Calculated properties

BiAl2Se4 (P4/nnc) (calculated at 300 K) was studied in r²SCAN+rVV10, where its lattice thermal conductivity κL of an individual 100 nm crystallite along the a axis equals 1.3 W/m·K, its lattice thermal conductivity along the b axis within a single 100 nm grain equals 1.3 W/m·K and its κL ∥ c (within one 100 nm grain) equals 3.1 W/m·K.